* (V₀.₆₂₅Nb₀.₃₇₅)₂O₅ [C2/c, #15], chemically disordered alloy: r2SCAN volume per atom 10.9 Å3/atom
* cubic zinc telluride [F-43m, #216], Tb_Zn defect: HSE06 (remark: 4f levels left out) ε(+1/-1) − Ev 2.15 eV, Ec − ε(+1/-1) 0.17 eV
* VCoSi [Pnma], (001) surface, ending in V over Si: r2SCAN mean tensile surface stress (τ11 + τ22)/2 0.1 N/m
* rhombohedral CdGa₄P₄S [R3m, #160], P_S defect, at the defect's most favorable μ limit: r2SCAN with HSE06 band edges defect formation energy with EF halfway between the VBM and CBM 0.19 eV
* rhombohedral Bi₃O₆Sc [R-3, #148], Sn_Bi defect: r2SCAN with HSE06 band edges zero-phonon line (ZPL) for hole capture at q = -1 1.78 eV, Franck–Condon shift for hole capture at charge -1 1.04 eV, ⟨ħω⟩ (h⁺ capture, initial q = -1) 42 meV, lower bound to the Huang-Rhys S factor for hole capture at a centre in charge state -1 24.6, classical nonradiative hole-trapping barrier (defect charge -1 before capture) 0.13 eV, peak emission energy Eem for hole capture at charge -1 (if radiative) 0.74 eV
* Al₀.₅Sc₀.₅F₃ [R-3c, #167], chemically disordered alloy: r2SCAN E_mix 18.3 meV per atom, symmetric Margules parameter W 0.292 eV per shared site, ρ_calc 3.06 g/cm^3, (V − V_Vegard)/V_Vegard -4.5 %
* MgHg3Se4 [P-43m], Hg on Se's site: DD-RSH-CAM ε(+2/+1) − Ev 1.02 eV, Ec − ε(+2/+1) 0.01 eV, ε(+1/0) − Ev 1.04 eV, donor ionization energy (+1/0) 0.00 eV
* KGdGeS4 [P21], (10-4) surface, ending in K (out of K2Gd2) over S, half a plane of K2Gd2, Ge, 3 S, S, 3 S, Ge, KGd2 (out of K2Gd2) and Ge: r2SCAN+rVV10 K surface-atom displacement along the outward normal, referenced to the slab center -0.19 Å
* triclinic C₁₂H₁₂CdCl₂N₂O₂ [P-1, #2]: r2SCAN+rVV10 with HSE06 band edges (remark: only lower bounds) p-type doping limit above the VBM 1.93 eV
* tetragonal O₈SiZr₃ [I-42m, #121], Cl_O defect, crystallographic site 8i, (x, y, z) = (0.2, 0.2, 0.42): r2SCAN with HSE06 band edges (remark: further charges may be stable) 300 K emission peak width (FWHM) for capture of a VBM hole by the 0 charge state 0.60 eV
* 21R-silicon carbide [R3m, #160], (11-20) face, SiC-terminated, with SiC beneath: r2SCAN occupied surface-state energy relative to the VBM 0.46 eV, empty surface state depth below EC 0.75 eV, mean tensile surface stress (τ11 + τ22)/2 -1.1 N/m
* tetragonal BaNb₄O₆ [P4/mmm, #123], dilute Te impurity: r2SCAN (remark: it replaces O; with a chemical potential of -4.53 eV for the replaced atom) heat of solution with respect to the pure elemental solute 3.80 eV
* rhombohedral chromium(III) bromide, (01-15) face, Br-terminated, with Br beneath: r2SCAN+U+rVV10 Br surface-atom displacement along the outward normal, referenced to the slab center -0.04 Å
* orthorhombic Bi₃Sc₄Te [Cmmm, #65], (010) face, Sc₂BiTe-terminated, with Sc₂Bi₂ beneath and, on the other side, Sc₂Bi₂-terminated, with Sc₂BiTe beneath: r2SCAN+rVV10 average surface formation energy 0.65 J m⁻², mean surface stress (fxx + fyy)/2 (tension positive) 1.4 N/m
* ZrSiO4 [I41/amd], F on O's site next to N on O's site: r2SCAN lowest energy found relative to the nearest-neighbour configuration for defects 4.93 Å apart in charge state 0 0.33 eV
* columbite-type magnesium metavanadate, Oᵢ defect, at the defect's most favorable μ limit: r2SCAN with HSE06 band edges (remark: further charges may be stable) charge-state +2 formation energy (EF at the VB maximum) 0.86 eV, charge-state +1 formation energy (EF at the VB maximum) 1.87 eV, charge-state 0 formation energy (EF at the VB maximum) 3.42 eV
* orthorhombic B₂Ba₄N₄O [Cmce, #64], V_B defect: HSE06 ε(+3/+2) − Ev 0.04 eV, Ec − ε(+3/+2) 3.97 eV, ε(+2/+1) − Ev 1.59 eV, Ec − ε(+2/+1) 2.41 eV, ε(+1/0) − Ev 2.74 eV, donor ionization energy (+1/0) 1.26 eV
* Ti5Ga3 [P63/mcm], (10-11) surface, ending in Ti over Ga: r2SCAN mean tensile surface stress (τ11 + τ22)/2 0.5 N/m
* orthorhombic O₈PbSe₂U [Pmc2₁, #26], vanadium at the U position: DD-RSH-CAM acceptor ionization energy (0/-1) 1.63 eV, Ec − ε(0/-1) 3.75 eV
* trigonal Ba₃N₈O₆P₆ [P-3, #147], Nᵢ defect: r2SCAN with HSE06 band edges (remark: further charges may be stable) N_unpaired (q = +3) 0.00, N_unpaired (q = +2) 1, N_unpaired (q = +1) 0.00, N_unpaired (q = -1) 0.00, N_unpaired (q = -2) 1, N_unpaired (q = -3) 0.00
* tetragonal Ag₃Al₂InSe₆ [I-4, #82], (103) face, terminated by 3 Ag, with Se beneath, from the bulk band edges: HSE06 IP 6.08 eV
* SrSiN2 [P21/c], N vacancy, site 4e at 0.29 0.09 0.92, in the growth that favours it most: r2SCAN with HSE06 band edges charge-state +3 formation energy (EF at the VB maximum) -1.40 eV, charge-state +2 formation energy (EF at the VB maximum) -1.17 eV, charge-state +1 formation energy (EF at the VB maximum) -0.62 eV, charge-state 0 formation energy (EF at the VB maximum) 2.46 eV, charge-state -1 formation energy (EF at the VB maximum) 5.67 eV
* rhombohedral AIS [R-3m, #166]: r2SCAN with HSE06 band edges p-type doping limit above the VBM 0.37 eV, n-type doping limit (E_CBM − EF) 0.02 eV
* tetragonal ordered CdTe₀.₅Se₀.₅ [I-42d, #122], F_Se defect: HSE06 ε(+1/0) − Ev 1.45 eV, donor ionization energy (+1/0) 0.01 eV
* ZnSnSb0.208P1.792 [I-42d], random alloy: HSE06 calculated band gap 1.45 eV
* monoclinic lutetium niobate [P2/c, #13], Oᵢ defect, at the defect's most favorable μ limit: r2SCAN with HSE06 band edges defect formation energy with EF halfway between the VBM and CBM 2.65 eV
* tetragonal Be₂F₇LiNa₂ [P-42₁m, #113], (100) face, LiF-terminated, with F beneath and, on the other side, F-terminated, with BeF beneath: r2SCAN average surface formation energy 0.54 J m⁻², occupied surface-state energy relative to the VBM 0.68 eV, empty surface state depth below EC 0.18 eV, mean surface stress (fxx + fyy)/2 (tension positive) -0.3 N/m
* monoclinic cesium lanthanum sulfate [P2₁/c, #14], (10-1) face, terminated by half a plane of O, with half a plane of O, half a plane of O, S, half a plane of O, CsLaO, S, O, O, O, O, O, O, S, CsLaO and 2 O beneath, from the bulk band edges: HSE06 electron affinity (EA) 0.95 eV
* hexagonal MnNa₆O₄ [P6₃mc, #186], (10-10) face, Na-terminated, with 2 Na beneath, from the bulk band edges: HSE06 IP 2.18 eV
* orthorhombic CuInSe₃Zr [Cmcm, #63], In_Cu defect: r2SCAN with HSE06 band edges (remark: further charges may be stable) ε(+2/+1) − Ev 0.78 eV, Ec − ε(+2/+1) 0.01 eV, ε(+1/0) − Ev 0.79 eV, donor ionization energy (+1/0) 0.00 eV
* alpha-molybdenum(VI) oxide [Pnma, #62], V_O defect, crystallographic site 4c, frac. coords. [0.23, 0.25, 0.03]: HSE06 (remark: further charges may be stable) ε(+2/+1) − Ev 2.09 eV, Ec − ε(+2/+1) 1.45 eV, ε(+1/0) − Ev 2.75 eV, donor ionization energy (+1/0) 0.79 eV
* orthorhombic Al₅MoRu₆ [Immm, #71], (011) face, terminated by half a plane of Al, with Ru, Al, Ru, Al, Ru and Mo beneath: r2SCAN work function Φ 4.08 eV